DFT results

According to DFT (PBEsol), Rb2PdF3Cl (Amm2) has a calculated density of 3.951 g/cm3, an avg. NN distance rNN of 2.269 Å, an a-axis length of 3.796 Å, a lattice constant b of 9.797 Å, a cell length c of 8.360 Å and an average Rb-site bond length (6 nearest neighbors) of 2.880 Å.

According to PET-OMat-S (machine-learned potential), FeCoPtNi (Pmmm) (+1% uniaxial strain along [010]) has an average volume per atom of 12.4 Å^3/atom.

At the DFT-LDA level, HfNbMn2 (P4/mmm) shows a D(E) averaged from about 0.2 eV below to about 0.2 eV above EF of 0.860 states/eV per atom, a mean Fermi speed of 3.458 10⁵ m/s and a maximum atom-resolved spin moment of 0.000 μ_B.

At the HSE06 hybrid DFT level, Cd2Sn2STe3 (P4mm) shows a calculated electronic band gap of 0.00 eV.

According to DFT (PBEsol), Na2AlNiO4 (P2/m) (at 6 GPa) (remark: not the ground state) has an average volume per atom of 9.2 Å^3/atom.

According to DFT (PBEsol), BaSrCd2 (R3m) has a D(E) averaged from about 0.2 eV below to about 0.2 eV above EF of 0.877 states/eV per atom, a mean Fermi speed of 3.094 10⁵ m/s, a shear modulus (VRH average) of 8.50 GPa, a Hill-averaged Young's modulus of 21.55 GPa, a second-order elastic constant C11 of 44.84 GPa and a second-order elastic constant C12 of 16.05 GPa.

According to DFT-LDA, FeIr4In3 (P4/mmm) (on the lattice of FeIr4Al3) has a total magnetic moment per atom of 0.48 μB per atom.

According to rVV10, UPd2Si2 (I4/mmm) has a D(E) averaged from about 0.4 eV below to about 0.4 eV above EF of 1.282 states/eV per atom and a maximum atom-resolved spin moment of 1.966 μ_B. When UPd2Si2 (I4/mmm) is measured, the ordered moment is 2 μB (ThCr2Si2 type, for U).

At the DFT (PBEsol) level, CaOsFeP2 (I-4m2) shows a second-order elastic constant C33 of 143.0 GPa, a second-order elastic constant C44 of 87.44 GPa, a Poisson's ratio (Voigt–Reuss–Hill average) of 0.202, a longitudinal sound velocity vl (polycrystalline) of 5.654 km s⁻¹, a polycrystalline transverse sound velocity of 3.455 km s⁻¹ and a Debye temperature from elastic constants of 460.6 K.

At the MS1 level, InB3N4 (Amm2) shows an average volume per atom of 9.9 Å^3/atom.

According to MN12-L, B8 MgTe (+1% [11-20] uniaxial strain) has a calculated electronic band gap of 1.78 eV. In experiments on unstrained MgTe (phase not stated), the band gap is 3.49 eV.

According to WC, RuFe2AlC (P4/mmm) (magnetic configuration: parallel) has a calculated electronic band gap of 0.00 eV.

According to DFT-LDA, Mg2MnCdSeTe3 (Pm) (remark: not the ground state) has a maximum atom-resolved spin moment of 4.601 μ_B.

At the SevenNet-l3i5+D3(BJ) (machine-learned potential) level, In6GaAs7 (R3) shows a second-order elastic constant C44 of 20.16 GPa, a Poisson's ratio (Voigt–Reuss–Hill average) of 0.323, an estimated Vickers hardness (empirical correlation) of 3.383 GPa, a longitudinal sound velocity vl (polycrystalline) of 3.952 km s⁻¹, a polycrystalline transverse sound velocity of 2.021 km s⁻¹ and a Debye temperature from elastic constants of 222.7 K.

At the rev-vdW-DF2 level, Sn2SeTe (Cm) (+0.5% [100] uniaxial strain) (remark: doubtful: the gap is so narrow that the bands may be inverted) shows a me* of 0.18 m_e.

At the HSE06 hybrid DFT level, Al4ZrHfO10 (Amm2) shows a calculated direct band gap of 6.762 eV.